DFT results

HSE06 gives Zr2TiSi6 in C222 a density of states within about 0.2 eV of the Fermi level of 0.333 states/eV per atom.
GAM gives HfPtCuZn in F-43m a density of states within about 0.2 eV of the Fermi level of 0.588 states/eV per atom and a mean Fermi velocity of 4.519 10⁵ m/s.
r²SCAN predicts that BaTcN<sub>3</sub> in Cmcm (remark: doubtful: the average over energy may be far from the value at the Fermi level itself, and can even change the other way) has a density of states within about 0.2 eV of the Fermi level of 0.341 states/eV per atom.
r2SCAN-L predicts that Ti2Sn in P63/mmc (-1.5% biaxial strain in the (0001) plane) has a density of states within about 0.2 eV of the Fermi level of 0.549 states/eV per atom, an energy relative to the unstrained cell of 8.914 meV/atom and a mean in-plane stress, positive in tension of -4.855 GPa.
rVV10 predicts that GaSb<sub>3</sub>STe<sub>5</sub> in R3m has a density of states within about 0.2 eV of the Fermi level of 0.162 states/eV per atom.
BEEF-vdW predicts that Ga<sub>2</sub>AlAsSb<sub>2</sub> in P3m1 (uniaxially strained by +2.25% along [0001]) has a density of states within about 0.2 eV of the Fermi level of 0.042 states/eV per atom, an energy relative to the unstrained cell of 3.947 meV/atom and a uniaxial stress, positive in tension of 2.022 GPa.
TM gives CoCu7 in Fm-3m (remark: not the ground state) a density of states within about 0.2 eV of the Fermi level of 0.418 states/eV per atom, a spin polarisation near the Fermi level of -30.54 % and a largest spin moment on one atom of 1.513 μB.
r²SCAN predicts that PdAuAgIn in I-4m2 (-3.6% biaxial strain in the (100) plane) has a density of states within about 0.2 eV of the Fermi level of 0.329 states/eV per atom, a mean Fermi velocity of 10.88 10⁵ m/s, an energy relative to the unstrained cell of 17.82 meV/atom and a mean in-plane stress, positive in tension of -5.380 GPa.